First-principles data

monoclinic BiLiI4 (P2/m)
functional: r2SCAN+rVV10
calculated Eg (monolayer): 2.40 eV
calculated lowest single-layer direct bandgap: 2.41 eV
calculated SOC-included band gap Eg of the monolayer: 1.50 eV

(10-11)-oriented rhombohedral PtZnSr3O6 surface (R-3c), outermost layer O, subsurface SrZn, from the bulk band edges
functional: r²SCAN
E_vac − E_CBM: 1.07 eV